DFT (PBEsol) gives MgSiO3 [Ibam] a m_e* of 0.49 m_0. DFT (r2SCAN) predicts that Al2GaAs2Sb [Cm] has a m_e* of 0.19 m_0.